First-principles data

Within r2SCAN+rVV10, BeTe₄Y₂ [#62] is found to have a bulk modulus of 46 GPa.
Within r2SCAN+rVV10, Ti12GeW2O32 [C2] is found to have a bulk modulus of 197 GPa.
Cu5S3 [P63/mmc] was studied in DFT (PBEsol), where its bulk modulus equals 84 GPa.
Li3YAu12 [Im-3m] was studied in r2SCAN meta-GGA, where its bulk modulus equals 112 GPa.
Li₃NO₃SiSr [#2] was studied in r2SCAN meta-GGA, where its bulk modulus equals 84 GPa.
Within r2SCAN+rVV10, Pr₃SbSe₃ [#161] is found to have a bulk modulus of 67 GPa.
β-silver molybdate was studied in r2SCAN meta-GGA, where its bulk modulus equals 85 GPa.
Within r2SCAN+rVV10, GeSiTe₃ [#162] is found to have a bulk modulus of 31 GPa.
Within r2SCAN meta-GGA, B35 CoSn is found to have a bulk modulus of 111 GPa.
NiPTa [#62] was studied in DFT (PBEsol), where its bulk modulus equals 255 GPa.
Within r2SCAN+rVV10, Al₂GeTe₂ [#11] is found to have a bulk modulus of 26 GPa.
Within r2SCAN meta-GGA, AsNiSc [#189] is found to have a bulk modulus of 135 GPa.
Be7HgPo4Te4 [C2] was studied in r2SCAN meta-GGA, where its bulk modulus equals 52 GPa.
C₄HfWZr₂ [#166] was studied in r2SCAN meta-GGA, where its bulk modulus equals 273 GPa.
Sc7C5 [C2/m] was studied in r2SCAN+rVV10, where its bulk modulus equals 131 GPa.
Ag₄Sb₂SnTe₈Y [#12] was studied in r2SCAN meta-GGA, where its bulk modulus equals 53 GPa.
Ba8Ru7O24 [R-3m] was studied in r2SCAN meta-GGA, where its bulk modulus equals 116 GPa.
Within r2SCAN+rVV10, CuN₈Na₇O₈Si₈ [#1] is found to have a bulk modulus of 109 GPa.
Hf₃Li₂N₄ [#194] was studied in r2SCAN meta-GGA, where its bulk modulus equals 190 GPa.
Within r2SCAN+rVV10, O₈P₂PbSn [#14] is found to have a bulk modulus of 70 GPa.
PbHfO₃ (lead hafnate) [#161] was studied in r2SCAN meta-GGA, where its bulk modulus equals 96 GPa. When PbHfO3 (orthorhombic perovskite, Pbam) is measured, the bulk modulus is 142 GPa.
Cd14SnTe16 [Cm] was studied in r2SCAN+rVV10, where its bulk modulus equals 35 GPa.
Be₂I₅Rb [#157] was studied in r2SCAN+rVV10, where its bulk modulus equals 14 GPa.
B₆Ba₆CaO₁₈Zr [#148] was studied in r2SCAN+rVV10, where its bulk modulus equals 81 GPa.
LiMoO₂ [#59] was studied in r2SCAN+U, where its bulk modulus equals 114 GPa.
MnTi3O8 [Cmmm] was studied in r2SCAN+U, where its bulk modulus equals 236 GPa.
Within r2SCAN meta-GGA, Pt₃TiY₃Zr [#162] is found to have a bulk modulus of 97 GPa.
BaBeCa₇Mn₁₅P₁₆ [#156] was studied in r2SCAN meta-GGA, where its bulk modulus equals 64 GPa.
ReTe₃ [#107] was studied in r2SCAN+rVV10, where its bulk modulus equals 22 GPa.
N₂Na₂OSn₃ [#8] was studied in r2SCAN+rVV10, where its bulk modulus equals 46 GPa.
N₅Sc₄Zr [#87] was studied in r2SCAN meta-GGA, where its bulk modulus equals 225 GPa.
FGe₄O₃₁RhSn₁₁ [#42] was studied in r2SCAN meta-GGA, where its bulk modulus equals 210 GPa.